First-principles data

CoSi (P213), (301) surface, outer planes as cut: Co/Si/Si/Si2 at depths of 0.0/0.3/0.4/0.6 Å; r²SCAN+rVV10//rev-vdW-DF2 (remark: not checked against measurements); E_vac − EF: 4.69 eV [expt.: CoSi (P213): work function = 4.87 eV (polycrystal)]
amorphous SiO2 with 4.1 OH per nm², carrying the product of O-H* + Ru(EtCp)(dmpd) → O-Ru(EtCp)* + Hdmpd, reaction Ru(EtCp)* + H2 → RuH(EtCp)* + H* (with that H on an atom that held the fragment), 1.45 nm² periodic slab model; r²SCAN+rVV10 (remark: not checked against measurements; one patch of a glass that a learned potential made; the precursor's own reaction is doubtful; the product is barely a minimum; the reference surface isn't in its lowest form; the reference surface relaxed to a lower form; the slab has a lower form); final-state energy with products adsorbed, relative to reactants at infinite separation: 0.41 eV
amorphous Al2O3, one Ar atom, at one cell's bottleneck, in a ring of 6 Al and 6 O atoms, centred 1.42 Å from the nearest atom of the undisturbed glass, closest contact Ar to Al 2.45 Å; r²SCAN+rVV10 (remark: not checked against measurements; a learned potential made the glass; bonds of the glass change; counted from a lower form of the glass); migration barrier from the lowest-energy site to the highest saddle point on the most favorable path through the glass: 3.19 eV
V_O defect in the interface region of GeO2 on Ge(001), z = 2.5 Å into a-GeO2 (z = 0 at interface 2), bonding neighbors: 2 Ge; HSE06 hybrid DFT (remark: one site in one model; one charge is only metastable; this method missed its lab check; includes rebonding); ε_vert(-1→0) − EV(Ge): 0.18 eV; structural relaxation energy after vertical charging, q = -1 to q = 0: 1.01 eV; 1D configuration coordinate offset ΔQ, charge states 0/-1: 8.0 amu^½ Å
monoclinic (P21/c) ZrO2 with Al on 12.5% of the cation sites and Mo on 6.25% of the cation sites, stress-free, one quasi-random Zr26Al4Mo2O64 cell; r²SCAN+rVV10 (remark: not checked against measurements; the monoclinic phase is strongly distorted); pseudocubic short-axis length: 5.087 Å; pseudocubic lattice parameter bpc, with apc ≤ bpc ≤ cpc: 5.097 Å; length of the longest pseudocubic cell edge: 5.343 Å
Pt (Fm-3m), Fe on Pt's site at the top of the slip by 1/6[11-2] on (111); r2SCAN meta-GGA (remark: not checked against measurements; this method probably overstates the magnetism); ΔE_seg (site adjacent to the fault plane, nearest position, negative = segregation favored): 0.053 eV; ΔE_seg (most favorable site near the fault, negative = segregation favored): -0.034 eV; change in fault energy per 1% of sites, estimated for a dilute random solid solution: -2.6 mJ/m²
the reaction CNH2* → CNH* + H* on Al/Co-terminated CoAl(110); harmonic transition-state theory on RPBE//rev-vdW-DF2; log10(kf/s⁻¹) at 200 °C: -1.6; log10(kf/s⁻¹) at 300 °C: 0.9; log10(kf/s⁻¹) at 400 °C: 2.7; 300 °C reverse rate constant per site at unit coverages, log10(k/s⁻¹): 0.5
MgO/BeO superlattice (rock salt, (110) orientation), 7 and 1 cation planes in turn, stress-free, space group Pm, pseudocubic axes a ≤ b; GGA-PBEsol (remark: the same calculation in PBEsol on the r2SCAN+rVV10 structure missed its lab check); high-frequency dielectric constant along a: 3.17; ε∞ along b: 3.17; high-frequency relative permittivity parallel to the c axis: 3.17
single K atom on freestanding pristine monolayer 1H-MoS2; r²SCAN+rVV10 (remark: not checked against measurements); out-of-plane migration barrier through the layer from the landing site: 10.74 eV
third intermediate in the aqueous cleavage of the Si-C bond of Si(OH)3-CH2SiH3 (a cluster model of SiC or SiCO) by acid hydrolysis with H3O⁺, 3 further explicit waters, etchant at 1 mol/L, dissociative path; at this point: with the bond broken and nothing in its place; ωB97M-V/SMD//B3LYP-D4; charge of the central Si in Knizia's intrinsic atomic orbital scheme: 1.92 e; IAO partial charge of the leaving carbon atom: -0.89 e
transition state of the gas-phase ligand exchange MoO2(acac)2 + Si2H6 → MoH(O)2(acac) + CH3C(O)CHC(CH3)OSiH2SiH3, singlet path; acac: acetylacetonate; ωB97X-D3(BJ); magnitude of the imaginary vibrational frequency: 94 cm^-1; d(Mo–Si) of the additional bond between the reactants: 3.21 Å; Mo-Si Mayer bond order (extra bond between the reactants): 0.23; net Hirshfeld charge on the first reactant moiety: 0.13 e
HfZrO4 (P-1), Ta on Hf's site, an ordered alloy, with the pure elements as reservoirs; r²SCAN with HSE06 band edges (remark: not checked against measurements); defect formation energy at mid-gap: 1.54 eV; q minimizing the formation energy E_f(q) at EF = Eg/2 above the VBM: 1 e
bare TiN(100), surface Ti atom (bonded to 5 N, and to Cl of the adsorbate; level with the adsorbate-free surface's top heavy atom; one of 2 alike) beside the adsorbed product of the step MoO2Cl2 → MoO2Cl* + Cl*, coverage 0.86 per nm²; PBEsol ΔSCF on r²SCAN+rVV10 geometries (remark: its lab check passed, but had no case like this; the product may have lower forms); Ti 2p3/2 CLS relative to the substrate component: 0.24 eV
amorphous In-Ga-Zn oxide (In:Ga:Zn = 2:1:1), O atom (neighbours Ga at 1.86 Å (which has 4 O), Ga at 1.92 Å (4 O), In at 2.12 Å (6 O), In at 2.62 Å (6 O); 2.42 Å from the defect) at interstitial H (charge -1; as H on metal; nearest metals Ga at 1.9 Å, In at 2.0 Å, Zn at 2.5 Å, In at 3.0 Å and In at 3.1 Å); LAK ΔSCF on r²SCAN geometries (remark: not checked against measurements; a learned potential made the glass; usually not the lowest form at this charge; without the cell's charged background, about 0.2 eV higher per unit of positive charge); O 1s core-level shift (CLS) from the mean O binding energy in the pristine film: 0.39 eV
gaseous Hf(OiPr), name: isopropoxohafnium; B2GP-PLYP-D3(BJ)//ωB97X-D3(BJ) (remark: not checked against measurements); first vertical ionization energy: 6.10 eV; adiabatic ionisation potential (AIP): 5.84 eV
C2H5 adsorbed on Co(0001), periodic surface cell of 0.85 square nanometres; rev-vdW-DF2 (remark: not checked against measurements; a forced packing, past saturation); average formation energy per adsorbate at a coverage of 10.6 nm⁻², relative to gas-phase CH4 and H2: 2.22 eV
titanium disilicide (Fddd), O trapped at a vacancy of Si, oxygen with 1 Si and 2 Ti in its coordination shell; r2SCAN meta-GGA (remark: rough, from a coarse k-mesh); V_rel: 3.1 Å^3
gaseous Mo(CO)5(N2); ωB97M-V//PBE0-D3(BJ); ground-spin-state multiplicity: 1
the reaction cyclo[C(CH2CH3)(O)CHCHCHCHCH]* + O* → cyclo[C(CH2CH3)(O)CHCCHCHCH]* + OH* on Ru(0001); r²SCAN+rVV10//rev-vdW-DF2 (remark: not checked against measurements); reaction energy relative to isolated adsorbed species, without coadsorbate interactions: 1.10 eV
one additional Na atom in an amorphous SiOₓ network with x = 1.75, +1 charge state, average over supercells; r2SCAN meta-GGA (remark: not checked against measurements; the glass is a bond-switching model); barrier to diffuse 10 Å from its lowest-energy site: 0.64 eV
zinc monoxide, point defect As_O; r2SCAN meta-GGA; nearest-neighbor As-O distance (charge state +3): 1.83 Å; distance of the As atom from the lattice site, charge +3: 1.31 Å; nearest-neighbor As-Zn distance (charge state +1): 2.32 Å; distance of the As atom from the lattice site, charge +1: 0.10 Å; nearest-neighbor As-Zn distance (charge state 0): 2.28 Å; distance of the As atom from the lattice site, charge 0: 0.08 Å
amorphous Ta2O5 with 4.7 OH per 100 Å² of surface, inhibitor layer of acetic acid (bound by AcOH + OH* → C2H3O2* + H2O), 1.27 nm² periodic slab model; rev-vdW-DF2//r²SCAN+rVV10 (remark: r2SCAN+rVV10 missed its lab check on layers' densities and losses; one patch of a glass that a learned potential made; the slab has a lower form); number of molecules per unit area at saturation (until sites run out or further molecules gain over 0.9 eV less than the first): 3.9 molecules per nm²
Si(100)-2×1 surface saturated with H–Si–Si–OH dimers, all oriented the same way within a row, surface Si atom (bonded to H and 2 Si, and to O of the adsorbate; 1.0 Å below the adsorbate-free surface's top heavy atom) beside reacted RuO4 (split into O2Ru (on Si) and 2 × O (on Si)), adsorbate coverage of 0.85 per nm²; HSE06 ΔSCF on r²SCAN+rVV10 geometries (remark: its lab check passed, but had no case like this; other products may be lower); Si 2p3/2 core-level binding energy (CLBE, from the surface's pre-adsorption vacuum level, aligned to one measured peak): 104.72 eV; Si 2p3/2 CLS relative to the substrate component: 1.04 eV
an intermediate of the gas-phase ligand exchange TiF4 + AlH3 → TiHF3 + AlH2F, singlet, with both the old and the new bonds; ωB97X-D3(BJ); Al-F bond distance (bond that forms during the reaction): 1.79 Å; Mayer bond order of the Al–F bond formed in the reaction: 0.63